Simulation summary

Q: What does rev-vdW-DF2 give for sulfur in-diffusion at W(110) (1.8 S nm⁻², incorporation from the most stable surface site into the most stable subsurface site (2.15–4.3 Å deep)) (remark: not checked against measurements; the highest saddle was missed, so the barrier is only a lower bound; rough, as the saddle is mainly a motion of other atoms; the saddle leads to a state with a displaced host atom)?
A: The attempt frequency at 300 °C is 2.7e+12 s⁻¹.